Calculated properties

Task: estimate the r²SCAN result for an O atom (bonded to 2 Ga and 1 Zn; 2.92 Å from the defect) at an O vacancy (charge 0; the missing O was bonded to 2 In and 1 Ga; nearest metals In at 2.4 Å, In at 2.5 Å, Ga at 3.1 Å, Ga at 3.4 Å and In at 3.5 Å) in amorphous InGaZnO4 of low density (5.24 g/cm³) (remark: not checked against measurements; a learned potential made the glass; with the core hole its sign may differ).
Answer: initial-state contribution to the O 1s binding energy shift from the average over O atoms in the defect-free film -0.10 eV and O 1s binding energy shift in the initial-state approximation, relative to the same atom without the defect -0.03 eV

Q: What does LDA give for the RP-type layered perovskite Sr$_{3}$Zr$_{2}$O$_{7}$ ((001) film at +2% biaxial strain, space group Cmc21) (remark: not checked against measurements)?
A: The computed band gap is 3.56 eV.

Q: What does scalar-relativistic r²SCAN give for an isolated neutral Mn–Cd atom pair (spin treatment: unrestricted, state: lowest found)?
A: The excess of α over β electrons at an interatomic distance of 2.4 Å is 5, the excess of α over β electrons at an interatomic distance of 2.6 Å is 5, the excess of α over β electrons at an interatomic distance of 2.8 Å is 5 and the excess of α over β electrons at an interatomic distance of 3 Å is 5.

Q: What does HSE06 (partly with r²SCAN force constants) + T-matrix and Boltzmann transport give for the point defect $\mathrm{Te_{Si}}$ in Si-I (q = +1, S = 1/2, no scattering by free electrons or holes) (remark: the same calculation in r2SCAN missed its lab check on dopants that give free carriers; leaves out scattering by the defect's spin or reorientation; from a small supercell, whose images affect the defect strongly)?
A: The κ$_{lat}$(300 K) at a defect concentration of 1×10¹⁷ cm⁻³ is 173 W/m-K, the phonon heat conductivity for 1 × 10¹⁸ defects per cubic centimetre at 300 K is 164 W/m-K, the k$_{L}$ (300 K, defect conc. 1e19 cm⁻³) is 129 W/m-K and the κ$_{latt}$(300 K) at a defect concentration of 1×10²⁰ cm⁻³ is 64.3 W/m-K.

Q: What does r²SCAN+rVV10 give for initially bare MgO(100), after replacing 0.7 O per nm² by 2 Cl each (1.41 nm² cell) (remark: from a provisional projection)?
A: The ⟨ICOHP⟩ of Cl–Mg bonds, added Cl bound to 2 Mg is -1.16 eV and the ICOBI_avg (Cl–Mg) for added Cl with 2 Cl–Mg bonds is 0.16.

Q: What does r²SCAN give for C on Si's site next to C on Si's site in beta-Si3N4 (P63/m) (charge +1, Cs symmetry, atom: the defect's C with the longer distance to its nearest N, with 4 N as neighbours)?
A: The single-atom spring constant k$_{max}$ along the stiffest direction with all other atoms clamped is 29.5 eV/Å², the on-site force constant along the intermediate principal axis (all other atoms fixed) is 25.2 eV/Å² and the on-site force constant along the softest direction (all other atoms fixed) is 24.6 eV/Å².

Task: estimate the harmonic transition-state theory on RPBE//rev-vdW-DF2 result for splitting of surface-bound AlH$_{2}$(acac) into AlH$_{2}$* and acac* at Cu(111) (acac: acetylacetonate) (remark: only an estimate, as no saddle converged; further bonds break past the saddle).
Answer: decadic logarithm of the forward rate coefficient in s⁻¹ at 200 °C -13.2, decadic logarithm of the forward rate coefficient in s⁻¹ at 300 °C -8.5, decadic logarithm of the forward rate coefficient in s⁻¹ at 400 °C -5.3, log10 of the backward rate constant in site⁻¹ s⁻¹ at 300 °C and unit coverages 9.8 and log10 γ at 300 °C, γ = reaction probability per gas-surface collision -24.3

Q: What does ωB97M-V//r²SCAN+rVV10 give for the reaction O-H* + (O)2HfCl2* → (O)3HfCl* + HCl (later ligand exchange; following O-H* + HfCl4 → O-HfCl3* + HCl and then O-H* + O-HfCl3* → (O)2HfCl2* + HCl; the grafted Hf is bonded to two O and two OH of the surface) on hydroxylated α-Al$_{2}$O$_{3}$(0001) with 15.3 bridging OH/nm² (lateral cell area of 1.37 nm²) (remark: not checked against measurements)?
A: The reaction energy including product desorption is 1.34 eV, the reaction energy to separated products at the most favorable site found is 1.28 eV, the reaction energy ΔE before by-product desorption, products adsorbed is 1.08 eV and the energy of desorption of the gaseous product is 0.27 eV.